Computed values

Compound & Space group & Case & Theory & Remark & Result \\
\hline
tetragonal Ca-Ga-Al compound Ca$_{2}$Ga$_{2}$Al$_{5}$ & P4/mmm & Si-for-Ga substitution, 1 out of 8 & HSE06 & - & D(E) averaged from about 0.4 eV below to about 0.4 eV above E$_{F}$ 0.278 states/eV per atom \\
orthorhombic Ta-Mn-Fe-Ir compound Ta$_{6}$MnFeIr$_{8}$ & Immm & - & OFR2 & - & D(E) averaged from about 0.4 eV below to about 0.4 eV above E$_{F}$ 0.582 states/eV per atom; near-E$_{F}$ spin polarization 5.75 %; maximum local spin moment 2.265 μB \\
orthorhombic Fe-Pd-Pt compound Fe$_{4}$Pd$_{2}$Pt$_{3}$ & Fmm2 & - & r2SCAN+rVV10 & - & D(E) averaged from about 0.4 eV below to about 0.4 eV above E$_{F}$ 0.705 states/eV per atom; near-E$_{F}$ spin polarization -51.85 % \\
rhombohedral Ca-Ru-Ga compound CaRuGa$_{2}$ & R$\bar{3}$m & neutral Ru monovacancy, supercell size: 32 atoms & SOGGA & - & D(E) averaged from about 0.4 eV below to about 0.4 eV above E$_{F}$ 0.504 states/eV per atom \\
tetragonal B2 C1 V5 & I4/mcm & neutral B self-interstitial, supercell size: 32 atoms & MN15-L & - & D(E) averaged from about 0.4 eV below to about 0.4 eV above E$_{F}$ 0.339 states/eV per atom \\
monoclinic C6 Ge3 Si5 & Cm & neutral Si monovacancy (site 4 of 5), supercell size: 42 atoms & GFN1-xTB (tight binding) & - & D(E) averaged from about 0.4 eV below to about 0.4 eV above E$_{F}$ 0.043 states/eV per atom \\
tetragonal Mg-In-Sn compound Mg$_{9}$InSn$_{2}$ & P4/mmm & - & r2SCAN+SOC & - & D(E) averaged from about 0.4 eV below to about 0.4 eV above E$_{F}$ 0.362 states/eV per atom \\
tetragonal Rh-Cu-Zn-Ga compound Rh$_{4}$CuZnGa$_{2}$ & P4/mmm & Ag-for-Cu substitution, 1 out of 4 & r2SCAN & doubtful: the average over energy may be far from the value at the Fermi level itself, and can even change the other way & D(E) averaged from about 0.4 eV below to about 0.4 eV above E$_{F}$ 0.590 states/eV per atom \\
CoNi3Al4 & Cmmm & Zn substituting for Al, 6.25% Zn & PBEsol & - & D(E) averaged from about 0.4 eV below to about 0.4 eV above E$_{F}$ 0.522 states/eV per atom; near-E$_{F}$ spin polarization -0.33 %; maximum local spin moment 0.283 μB \\
orthorhombic iridium aluminum oxide (IrAlO$_{4}$) & Cmmm & - & HSE06 & - & D(E) averaged from about 0.4 eV below to about 0.4 eV above E$_{F}$ 0.281 states/eV per atom \\
tetragonal In-Sn-Bi compound In$_{9}$SnBi$_{2}$ & P4/mmm & - & r2SCAN+SOC & - & D(E) averaged from about 0.4 eV below to about 0.4 eV above E$_{F}$ 0.494 states/eV per atom \\
Ba2AuSb & P4/mmm & neutral Sb interstitial, 32-atom cell & HSE12s & - & D(E) averaged from about 0.4 eV below to about 0.4 eV above E$_{F}$ 0.322 states/eV per atom \\
Y4Ir4Ga & C2/m & neutral Ir interstitial, 27-atom cell & r2SCAN+SOC & - & D(E) averaged from about 0.4 eV below to about 0.4 eV above E$_{F}$ 0.554 states/eV per atom \\
triclinic Ge1 Pd1 Se4 & P$\bar{1}$ & As-for-Ge substitution, 1 out of 6 & r2SCAN+D3(BJ) & - & D(E) averaged from about 0.4 eV below to about 0.4 eV above E$_{F}$ 0.338 states/eV per atom \\
monoclinic palladium copper arsenide (Pd$_{6}$CuAs) & C2/m & Au-for-Cu substitution, 1 out of 4 & r2SCAN & - & D(E) averaged from about 0.4 eV below to about 0.4 eV above E$_{F}$ 0.725 states/eV per atom \\
cubic Hf-Ta-Al compound HfTaAl$_{4}$ & F$\bar{4}$3m & - & LDA & - & D(E) averaged from about 0.4 eV below to about 0.4 eV above E$_{F}$ 0.464 states/eV per atom \\
trigonal S3 Se2 Sn4 Te3 & P3m1 & neutral Se monovacancy (site 2 of 2), supercell size: 36 atoms & HSE06+D3(BJ) & - & D(E) averaged from about 0.4 eV below to about 0.4 eV above E$_{F}$ 0.144 states/eV per atom \\
orthorhombic lanthanum yttrium antimonide (La$_{3}$YSb$_{4}$) & Cmmm & neutral Sb monovacancy (next to 5 La and 1 Y), supercell size: 32 atoms & WC & - & D(E) averaged from about 0.4 eV below to about 0.4 eV above E$_{F}$ 0.316 states/eV per atom \\
filled skutterudite BaPt$_{4}$Ge$_{12}$ & - & Al-for-Pt substitution, 1 out of 8 & r2SCAN & - & D(E) averaged from about 0.4 eV below to about 0.4 eV above E$_{F}$ 0.448 states/eV per atom \\
tetragonal Pd-Zn-Al compound Pd$_{14}$ZnAl & P4/mmm & Ni-for-Pd substitution (site 1 of 5), 1 out of 28 & r2SCAN-L & - & D(E) averaged from about 0.4 eV below to about 0.4 eV above E$_{F}$ 1.180 states/eV per atom \\
tetragonal Ba-Pt-Pd-Zn compound Ba$_{2}$Pt$_{3}$PdZn$_{4}$ & P$\bar{4}$m2 & - & r2SCAN & - & D(E) averaged from about 0.4 eV below to about 0.4 eV above E$_{F}$ 0.317 states/eV per atom \\
TiNbMoGa & P4mm & Pb substituting for Ga, 1 in 8 & HSE06 & - & D(E) averaged from about 0.4 eV below to about 0.4 eV above E$_{F}$ 0.322 states/eV per atom \\
Hf2MoPtSi2 & Pmc21 & Sn substituting for Si (site 1 of 2), 1 in 8 & PBEsol & - & D(E) averaged from about 0.4 eV below to about 0.4 eV above E$_{F}$ 0.591 states/eV per atom \\
MnFe2Pt2Ni5 & P4/mmm & Cu substituting for Ni (next to 4 Fe, 4 Ni and 4 Pt), 20% Cu & r2SCAN & - & D(E) averaged from about 0.4 eV below to about 0.4 eV above E$_{F}$ 0.834 states/eV per atom; near-E$_{F}$ spin polarization -45.37 %; net spin magnetic moment per cell 12.71 μB; maximum local spin moment 3.640 μB \\
In6GaN2As5 & Cm & - & LDA & - & D(E) averaged from about 0.4 eV below to about 0.4 eV above E$_{F}$ 0.120 states/eV per atom \\
tetragonal Mg-V-Pd compound MgVPd$_{14}$ & P4/mmm & Ag-for-Pd substitution (site 1 of 5), 1 out of 28 & MS0 & - & D(E) averaged from about 0.4 eV below to about 0.4 eV above E$_{F}$ 1.068 states/eV per atom; near-E$_{F}$ spin polarization 18.82 %; maximum local spin moment 1.528 μB \\
monoclinic Sr-Ir-Zn compound SrIr$_{4}$Zn$_{8}$ & C2/m & neutral antisite Ir on the Zn sublattice (next to 4 Ir and 6 Zn), supercell size: 26 atoms & r2SCAN+SOC & - & D(E) averaged from about 0.4 eV below to about 0.4 eV above E$_{F}$ 0.455 states/eV per atom \\
tetragonal Ta-Zn-Al compound TaZnAl$_{2}$ & P4/mmm & Mo-for-Ta substitution, 1 out of 8 & r2SCAN+D3(BJ)-ATM & - & D(E) averaged from about 0.4 eV below to about 0.4 eV above E$_{F}$ 0.409 states/eV per atom \\
α-tantalum hemicarbide & P$\bar{3}$m1 & La-for-Ta substitution, 1 out of 18 & MS0 & - & D(E) averaged from about 0.4 eV below to about 0.4 eV above E$_{F}$ 0.407 states/eV per atom \\
AuSr6N & C2/m & C incorporated on the N sublattice (CN), substituted fraction x = 1/4 & HSE06 & - & D(E) averaged from about 0.4 eV below to about 0.4 eV above E$_{F}$ 0.636 states/eV per atom \\
tetragonal C8 Nb1 Si7 & P$\bar{4}$m2 & Ge-for-Si substitution (site 3 of 3), 1 out of 14 & N12 & - & D(E) averaged from about 0.4 eV below to about 0.4 eV above E$_{F}$ 0.262 states/eV per atom \\
YFeGe2 & R-3m & neutral Y vacancy, 32-atom cell & LDA & not the ground state & D(E) averaged from about 0.4 eV below to about 0.4 eV above E$_{F}$ 0.857 states/eV per atom; near-E$_{F}$ spin polarization -40.80 %; maximum local spin moment 1.958 μB \\